[r2SCAN on r2SCAN+rVV10 geometries] pristine Rh(111), surface Rh atom (bonded to 9 Rh, and to 2 C of the adsorbate; 0.2 Å above the adsorbate-free surface's top heavy atom) beside the adsorbed product of the step Cu(acac)2 → Cu(acac)* + acac*, 1.01 nm⁻² coverage (remark: the product may have lower forms): ground-state QTAIM charge of Rh = 0.04 e, Q_Bader of Rh (final state, incl. core-hole charge) = -0.07 e